crystal	theory	remark	−ΔE_ads at the most stable site, relative to the free atom [eV]	energy at the top of the pass-through barrier, relative to the atom far from the sheet [eV]
one vanadium atom on an unsupported, defect-free monolayer of 1H-NbS2	RPBE on rev-vdW-DF2 geometries	the same calculation in r2SCAN+rVV10 missed its lab check	5.07	-2.42